DFT results

Q: What does DFT (r2SCAN) give for MoCrGa$_{8}$ [Pm$\bar{3}$m, #221]?
A: The average volume per atom is 18.7 A^3/atom.

Q: What does r2SCAN+rVV10 give for GeSbBr$_{8}$ [R$\bar{3}$m, #166]?
A: The calculated band gap is 2.24 eV.

Q: What does hybrid DFT (HSE06) give for NaGaTe₂ [I4̄2d, tetragonal]?
A: The calculated smallest valence-to-conduction band separation at the same k-point is 2.32 eV, the calculated electronic band gap E$_{g}$ with SOC included is 2.11 eV, the density is 4.23 g cm⁻³ and the energy above the convex hull of competing phases is -2 meV per atom.

Q: What does DFT (PBEsol) give for Mn$_{2}$TaAl [Fm$\bar{3}$m, #225]?
A: The modulus of rigidity (G) is 117 GPa and the elastic modulus (E) is 298 GPa.